Computed values

formula & case & method & remark & ΔE$_{ads}$ for the molecularly adsorbed state (negative = stable) [eV] \\
\hline
amorphous SiO$_{2}$ film surface with an areal OH density of 4.1/nm² & tricarbonyl(trimethylenemethane)ruthenium adsorbed on a full inhibitor layer of trimethoxy(propyl)silane (bound by Si(nPr)(OMe)3 + H* → SiC5H13O2* + CH4O; 2.8 per nm²), 1.45 nm² cell & r²SCAN+rVV10 & not checked against measurements; one patch of a glass that a learned potential made; the slab has a lower form & -0.45 \\
amorphous Si3N4 with 4.3 NH2 and 4.3 NH per nm² & bis(ethylcyclopentadienyl)ruthenium adsorbed on a full inhibitor layer of methanesulfonic acid (bound by MeSO3H + NH2* → CH3SO3* + NH3; 3.4 per nm²), less one molecule per cell,, 1.16 nm² cell & optB88-vdW//r²SCAN+rVV10 & not checked against measurements; one patch of a glass that a learned potential made; the slab has a lower form & -1.13 \\